With DD-RSH-CAM, we obtain for a F-on-O antisite defect (FO) in Hg₂AsO₄F in C2/c, no. 15 (8f site at (0.09, 0.06, 0.14)) a (0/1+) thermodynamic transition level above the valence band edge of 3.72 eV and a (0/1+) thermodynamic transition level below the conduction band edge of 0.03 eV.
With r2SCAN+rVV10 with HSE06 band edges, we obtain for P vacancy in Ca6Bi2AsP in P21/c (in the growth that favours it most) a defect formation energy of the +3 charge state for EF at the valence band edge of 0.49 eV, a defect formation energy of the +2 charge state for EF at the valence band edge of 0.25 eV, a defect formation energy of the +1 charge state for EF at the valence band edge of 0.79 eV and a defect formation energy of the 0 charge state for EF at the valence band edge of 2.15 eV.
With r2SCAN+U, we obtain for the (311) face of cadmium ferrite (CdFe₂O₄) (top layer half a plane of O, then Fe, from the bulk band edges) an electron affinity of 4.19 eV.
With DFT (r2SCAN), we obtain for the (10-11) surface of Ni4Al3Ge in R3 (ending in NiGe over NiAl) a work function of 4.59 eV.
With r2SCAN with HSE06 band edges, we obtain for Li on Ca's site in Ca5(BO3)3F in Cm (site 4b at 0.23 0.18 0.64) (remark: further charges may be stable) a zero-phonon line for electron capture in charge state 0 of 4.33 eV, a relaxation energy E_rel (electron capture, initial charge 0) of 1.59 eV, a ⟨ħω⟩ (e⁻ capture, initial q = 0) of 77 meV, a classical electron capture barrier ΔEb (initial charge 0) of 1.18 eV, a peak emission energy Eem for electron capture at charge 0 (if radiative) of 2.74 eV and a free-to-bound emission linewidth at 300 K (electron capture in charge state 0) of 0.87 eV.
With DFT (r2SCAN), we obtain for an isolated Cu impurity in NiTaB₂ in Pnma, no. 62 (remark: it replaces Ni) a heat of solution ΔH_sol at the solubility limit of 0.50 eV and a volume change of 1.0 Å³ per solute atom.
Calculations on the (011) surface of CsH3P2O6 in P-1 (ending in 2 H over half a plane of O and O, from the bulk band edges) with DFT (r2SCAN) yield an ionization potential (IP) of 6.40 eV.
With hybrid DFT (HSE06), we obtain for a F dopant on an O site adjacent to a Zr dopant on an In site (FO–ZrIn) in c-diindium trioxide a net spin magnetic moment ms at defect charge +2 of 0 Bohr magnetons.
With r2SCAN with HSE06 band edges, we obtain for an Al dopant on a Zr site (AlZr) in ordered CaHf₀.₅Zr₀.₅O₃ in P2₁/c, no. 14 a zero-phonon line for electron capture in charge state 0 of 4.61 eV, a relaxation energy E_rel (electron capture, initial charge 0) of 1.31 eV, a ⟨ħω⟩ (e⁻ capture, initial q = 0) of 55 meV, a HR factor S, lower limit (e⁻ capture, charge state 0) of 23.7, a classical electron capture barrier ΔEb (initial charge 0) of 2.08 eV and a peak emission energy Eem for electron capture at charge 0 (if radiative) of 3.30 eV.
With r2SCAN with HSE06 band edges, we obtain for Sb on Sn's site in SrZnSn(PO4)2 in P-1 (in the growth that favours it most) (remark: further charges may be stable) a defect formation energy of the +1 charge state for EF at the valence band edge of -0.91 eV, a defect formation energy of the 0 charge state for EF at the valence band edge of 2.05 eV and a defect formation energy of the -1 charge state for EF at the valence band edge of 4.75 eV.
With r2SCAN+rVV10 with HSE06 band edges, we obtain for a Cl dopant on a S site (ClS) in NbS₄ in C2/c, no. 15 (at (0.01, 0.15, 0.02), Wyckoff 8f, defect E_form minimized over allowed chemical potentials) (remark: further charges may be stable) a defect formation energy of the 0 charge state for EF at the valence band edge of 1.21 eV and a defect formation energy of the -1 charge state for EF at the valence band edge of 1.46 eV.
With DFT (r2SCAN), we obtain for α-elemental boron(10-11) surface in R-3m, no. 166 (top layer B, then B and 2 B) a work function of 4.72 eV. Measurements on B (amorphous) find a work function of 4.45 eV.
With hybrid DFT (HSE06), we obtain for skutterudite iridium triphosphide(310) surface (top layer P (out of 3 P), then 2 Ir, from the bulk band edges) an ionization potential (IP) of 4.46 eV.
With r2SCAN+rVV10, we obtain for NpRb₂I₆ in R-3, no. 148 a mean atomic volume of 44.4 Å³ per atom.
With hybrid DFT (HSE06), we obtain for the (012) surface of CuBSeS in I212121 (ending in S over Cu2B2Se2, from the bulk band edges) an ionization potential (IP) of 5.83 eV.
Calculations on a F dopant on an O site (FO) in double perovskite YBa₂SbO₆ in Fm-3m, no. 225 with r2SCAN with HSE06 band edges yield a photoluminescence linewidth at 300 K for recombination of a valence-band hole with the defect in charge state -1 of 0.77 eV.